[DFT-PBEsol] NbC (niobium monocarbide), film, in (110) orientation,, ~13 Å thick, outermost Nb replaced by W: mean density of states in a window of roughly ±0.2 eV centred on EF = 0.385 states/eV per atom
[DFT-PBE] Cr3S4-type tricobalt tetraselenide: mean density of states in a window of roughly ±0.2 eV centred on EF = 0.773 states/eV per atom, spin polarisation near the Fermi level = -10.47 %, maximum local spin moment = 0.175 Bohr magnetons
[DFT-PBEsol] TiZrSi2 in P21/m, #11, (100) slab, 15.4-Å-thick slab: mean density of states in a window of roughly ±0.2 eV centred on EF = 0.531 states/eV per atom
[DFT (LDA)] NiCo2Si6 in Immm, #71, (110) slab, 12.2-Å-thick slab: mean density of states in a window of roughly ±0.2 eV centred on EF = 0.307 states/eV per atom
[LDA (VWN)] B2 LuAu in Pm-3m: mean density of states in a window of roughly ±0.2 eV centred on EF = 0.489 states/eV per atom, mean Fermi speed = 7.069 10⁵ m/s
[PBE+D3(BJ)] Bi2Ca in Cmcm, #63, (001) slab, 11.3-Å-thick slab: mean density of states in a window of roughly ±0.2 eV centred on EF = 0.609 states/eV per atom
[r2SCAN+rVV10] ZrTiCN in P4/mmm, #123: mean density of states in a window of roughly ±0.2 eV centred on EF = 0.315 states/eV per atom, mean Fermi speed = 6.433 10⁵ m/s
[DFT-PBEsol] NiCoGeSi in P21, #4, (100) slab, 9.2-Å-thick slab: mean density of states in a window of roughly ±0.2 eV centred on EF = 0.630 states/eV per atom
[DFT-PBEsol] Sr (strontium), film, in (10-10) orientation,, ~7 Å thick, outermost Sr replaced by La: mean density of states in a window of roughly ±0.2 eV centred on EF = 2.639 states/eV per atom
[DFT-PBEsol] Ti3Zr2N5 in C2/m, #12, (001) slab, 19.5-Å-thick slab: mean density of states in a window of roughly ±0.2 eV centred on EF = 0.453 states/eV per atom
[DFT-r2SCAN] TiSi2-type titanium digermanide, (001) slab, 11.0-Å-thick slab: mean density of states in a window of roughly ±0.2 eV centred on EF = 0.685 states/eV per atom
[DFT-PBEsol] CrCo in P4/mmm, (110) surface, 8.6 Å film (remark: doubtful): mean density of states in a window of roughly ±0.2 eV centred on EF = 1.306 states/eV per atom
[DFT-PBEsol] θ-tantalum nitride in P-6m2, #187, (11-20) slab, 10.2-Å-thick slab: mean density of states in a window of roughly ±0.2 eV centred on EF = 0.417 states/eV per atom
[DFT-PBE] L12 Cu3Au, (111) slab, 10.7-Å-thick slab: mean density of states in a window of roughly ±0.2 eV centred on EF = 0.377 states/eV per atom
[DFT-PBE] Ti3O5 (trititanium pentoxide) in Cmcm, #63, (001) slab, 14.9-Å-thick slab: mean density of states in a window of roughly ±0.2 eV centred on EF = 0.504 states/eV per atom, maximum local spin moment = 0.010 Bohr magnetons
[DFT-PBE] PdTiSi2 in Pmn21, #31: mean density of states in a window of roughly ±0.2 eV centred on EF = 0.407 states/eV per atom
[DFT-PBEsol] Cu2Pt in P-3m1, #164: mean density of states in a window of roughly ±0.2 eV centred on EF = 0.365 states/eV per atom, mean Fermi speed = 8.148 10⁵ m/s
[DFT-PBE] RuNi2Si6 in I4/mmm, (100) surface, 7.8 Å film: mean density of states in a window of roughly ±0.2 eV centred on EF = 0.434 states/eV per atom
[DFT-r2SCAN] Ta2AsP in Imm2, #44, (010) slab, 10.1-Å-thick slab: mean density of states in a window of roughly ±0.2 eV centred on EF = 0.416 states/eV per atom
[DFT-r2SCAN] AlCuNi in Imm2, #44: mean density of states in a window of roughly ±0.2 eV centred on EF = 0.452 states/eV per atom, mean Fermi speed = 6.426 10⁵ m/s
[DFT-PBE] Rb2SbCl6 in Fm-3m, #225: mean density of states in a window of roughly ±0.2 eV centred on EF = 0.360 states/eV per atom
[DFT-PBE] NiCoSi2, film, in (010) orientation,, around 12 Å in thickness, indices relative to the ordered structure's axes, outermost Co exchanged for Ir: mean density of states in a window of roughly ±0.2 eV centred on EF = 0.438 states/eV per atom
[DFT-PBEsol] SrIn3 in P63/mmc, #194, (0001) slab, 10.0-Å-thick slab (remark: doubtful): mean density of states in a window of roughly ±0.2 eV centred on EF = 0.535 states/eV per atom
[DFT-PBEsol] HfSnSe4 in I41/a, (001) surface, 6.9 Å film (remark: doubtful): mean density of states in a window of roughly ±0.2 eV centred on EF = 0.291 states/eV per atom